Benchmark for MnFeGe (P63/mmc)

Lattice constant c. Calculations give 4.955 Å with GGA-PBEsol. In the lab it is 5.223 Å (MnGeNi type, hexagonal) and 5.224 Å (Ni2In type).

Lattice constant a. Calculations give 4.054 Å with GGA-PBEsol. In the lab it is 4.104 Å (Ni2In type).